Simulation summary

Calculations on Sc3AlC2 (P63/mmc) (ISPIN = 1) with r2SCAN yield a formation energy from the elements of -0.47 eV/atom. With r2SCAN, we obtain for H in an interstitial position (H_i) in HfNb2C2 (Immm) a H binding energy (one added atom) of 0.56 eV, an effective volume of one added hydrogen atom of -0.7 Å³ and a M_tot(host cell + one H atom) − M_tot(host cell) of 0.00 μ_B. Calculations on the (211) surface plane of Y2MgGe2 (P4/mbm) with PBEsol yield a surface energy per unit area of 1.31 J/m2. With RPBE, we obtain for the (210) surface plane of ZrGe (Pnma) an O adsorption energy (RPBE) of -0.758 eV. With r2SCAN, we obtain for Pt6CuSn (Fm-3m) a shear elastic modulus of 67 GPa and a Young's modulus (Y) of 183 GPa. Calculations on InAsSe (Pm) with r²SCAN+rVV10 yield a magnetic moment of 0.00 Bohr magnetons per atom. With PBEsol, we obtain for the (10-10) surface plane of Zr5Sn3C (P63/mcm) a surface energy per unit area of 1.54 J/m2. With r2SCAN, we obtain for the (10-10) surface of Zr5ZnSb3 (P63/mcm) (remark: on (10−10), next to Zr) a ΔE‡_diss(NH3*, r²SCAN) of 0.75 eV and an energy of the NH3 dissociation transition state with the r2SCAN functional of -0.279 eV. Calculations on Pd23HgSb12Te12 (R3) with r2SCAN yield a calculated band gap of 0.00 eV. With r2SCAN, we obtain for the (0001) surface plane of AuCd5 (P-62m) a surface energy per unit area of 0.57 J/m2. Calculations on Ca3Fe3N5 (P1) with r2SCAN yield a shear elastic modulus of 51 GPa and a Young's modulus (Y) of 132 GPa. With evGW0 from r²SCAN, we obtain for ilmenite-type MgSnO3 (R-3) an evGW0 direct band gap of 5.80 eV. Calculations on an Ir atom occupying a Pt lattice site (Ir_Pt) in PtC4O2N2H10Cl2 (P-1) with derived from HSE06, and from the study of a defect (r²SCAN+rVV10, against HSE06's band edges) yield a depth of the dopant acceptor level from the nearest band edge of 1.50 eV. Calculations on Cs2Mo3O10 (C2/c) with r2SCAN yield a calculated band gap of 3.83 eV. With r²SCAN, against HSE06's band edges, we obtain for an As antisite on the Se site (As_Se) in ZnAlAsSe (R3m) an acceptor level above the VBM of 0.14 eV and a trap depth of the deepest defect level, relative to the nearest band edge of 0.14 eV. With r2SCAN, we obtain for a neutral O vacancy (V_O) in LaGeSbO6 (P312) (O-rich limit) an E_form of 3.99 eV.